Computed values

Calculations on CaHgPb (P6₃/mmc) (r2SCAN lattice parameters and atomic positions) with LAK + Boltzmann transport with a constant mean free path (remark: the same calculation in r2SCAN missed its lab check) yield a Hall carrier concentration nH at 295 K (from the magnitude of the mean RH) of 1.40 ×10²² cm⁻³ and a Hall mobility per nm of mean free path at 295 K of 1.99 cm² V⁻¹ s⁻¹.
Calculations on BaPtSn3 (I4mm) (r2SCAN structure) with r2SCAN + Boltzmann transport with a constant mean free path (remark: this method missed its lab check; the bands' parts of the mean Hall coefficient nearly cancel, so unequal scattering could change even its sign) yield a Hall carrier concentration nH at 295 K (from the magnitude of the mean RH) of 2.36 ×10²² cm⁻³ and a Hall mobility per nm of mean free path at 295 K of 1.24 cm² V⁻¹ s⁻¹.
Calculations on A15 Ta₃Sn (r2SCAN lattice parameters and atomic positions) with PBEsol + Boltzmann transport with a constant mean free path (remark: the same calculation in r2SCAN missed its lab check) yield a Hall carrier concentration nH at 295 K (from the magnitude of the mean RH) of 2.09 ×10²² cm⁻³ and a Hall mobility per nm of mean free path at 295 K of 2.88 cm² V⁻¹ s⁻¹.
With HSE06 + Boltzmann transport with a constant mean free path, we obtain for CsCl-type TiRu (r2SCAN lattice parameters and atomic positions) (remark: the same calculation in r2SCAN missed its lab check) a Hall carrier concentration nH at 295 K (from the magnitude of the mean RH) of 1.90 ×10²² cm⁻³ and a Hall mobility per nm of mean free path at 295 K of 1.50 cm² V⁻¹ s⁻¹.